Compound  System  Functional  Remark  BE(Hf 4f7/2) relative to E_vac of the surface prior to adsorption (single-line experimental calibration) [eV]
clean monoclinic HfO2(001) surface  surface Hf atom (bonded to 6 O; 0.9 Å below the adsorbate-free surface's top heavy atom) beside reacted HCOOH (split into CHO2 (on Hf) and H (on O)), at a coverage of 0.95/nm²  PBEsol ΔSCF on r2SCAN+rVV10 geometries  its lab check passed, but had no case like this; the surface is metastable, as it has a lower form; its calibration, in a metal, may not carry over; other products may be lower; less sure for a transition metal in a compound  21.80